Simulation summary

In3GaSb2As2 [P3m1] by MS2 → heat of formation -0.12 eV per atom
ordered In$_{0.25}$Ga$_{0.75}$As [Pm, no. 6] by DFT (LDA) (remark: doubtful: it includes the strain energy of another functional's geometry) → heat of formation -0.27 eV per atom